Within PBE0-D3(BJ) on r²SCAN+rVV10 geometries, the reaction Si-CH3 + HBr → Si-Br + CH4 of one molecule with one Si-CH3 bond in organosilicate glass (SiCOH) with one methyl group to each Si (modelled as Si22C22O33H66) (at one 1.85 Å bond picked for a low transition state, with the attacked Si bonded to 2 O and 2 C, and the leaving C to 3 H and 1 Si at angles of 111°, 111° and 113° to the bond) (remark: the same calculation in r2SCAN+rVV10 missed its lab check on reaction energies; the glass is a bond-switching model) is found to have a reaction energy (from the free gas and the empty glass, with the by-product removed to the gas, negative if favourable) of -1.12 eV.
CH3CH2OH(a) → CH3CHOH(a) + H(a) on Ir(111) precovered with 1.9 hexafluoroacetylacetonato ligands/nm² (1.61 nm² cell, hfac: hexafluoroacetylacetonate) was studied in r²SCAN+rVV10//rev-vdW-DF2 (remark: not checked against measurements), where its reaction energy (each species adsorbed separately) equals -0.02 eV.
Within rev-vdW-DF2, CH3CHCH2(ads) → CH2CHCH2(ads) + H(ads) on Si-terminated IrSi(011), axes b < a < c, at an Si precoverage of 15.3 nm⁻² (1.57 nm² cell) (remark: not checked against measurements; the surface itself rearranges; an adsorbed state may be short-lived; the layer is metastable) is found to have a reaction energy (each species adsorbed separately) of -0.02 eV.
the decomposition of surface-bound COOH to surface-bound CO2 and H on Si-terminated ZrSi2(021) (c < a < b) was studied in r²SCAN+rVV10//rev-vdW-DF2 (remark: not checked against measurements), where its reaction energy (each species adsorbed separately) equals -0.20 eV.
Within RPBE//rev-vdW-DF2, the elementary step MoOI3* + * → MoOI2* + I* on Mo5Si3(110) with Si termination (remark: this method puts whole depositions too far uphill) is found to have a reaction energy (each species adsorbed separately) of -0.86 eV.
Within rev-vdW-DF2, the reaction Al(C2H5)2(hfac)* → Al(C2H5)(hfac)* + C2H5* on Al/Cu-terminated θ-CuAl2(101) (hfac: hexafluoroacetylacetonate) (remark: this method puts whole depositions too far uphill) is found to have a reaction energy (each species adsorbed separately) of -0.43 eV.
the decomposition of surface-bound CHNH2 to surface-bound NH2 and CH on aluminum-terminated Ni2Al3(10-11) was studied in RPBE//rev-vdW-DF2 (remark: not checked against measurements), where its reaction energy (each species adsorbed separately) equals -2.01 eV.
Within r²SCAN+rVV10, the etch step (*N)2SiF2 + HF(g) + HF(g) → (*N)SiF3 + *NH + HF(g) (HF breaking the Si-N back bond, with a second HF as the proton's relay; once the site has reacted with 1 HF; the site also has a dative bond to *NH2) on (0001) surface of β-Si3N4 with 6.0 NH2 nm⁻² and 6.0 NH nm⁻² (1.50 nm² cell) (remark: not checked against measurements) is found to have a reaction energy (from the separated reactants to the separated products) of -0.74 eV and a reaction energy (from the separated reactants to the adsorbed products, before desorption) of -1.29 eV.